DFT results

HSE06 hybrid DFT run on rhombohedral lanthanum aluminate (R-3c, no. 167), substitutional nitrogen on the oxygen site adjacent to substitutional calcium on the lanthanum site (NO–CaLa) (remark: Ca_La–N_O(+6) may not be converged) finished: binding energy (positive if they attract) (Ca_La(+1) + N_O(+4) + h⁺ → Ca_La–N_O(+6)) = 2.18 eV
HSE06 hybrid DFT run on monoclinic ZrO2 (P21/c), Si on Zr's site next to Si on Zr's site (remark: some electrons of Si_Zr–Si_Zr(-2) may be the host's own; some electrons of Si_Zr(-2) may be the host's own; a level of Si_Zr–Si_Zr may be missing) finished: binding energy (positive if they attract) (Fermi level at the conduction band's bottom) = 0.10 eV